First-principles data

- CSbZr$_2$ (space group P6$_3$/mmc): r2SCAN+SOC volume 18 Å³/atom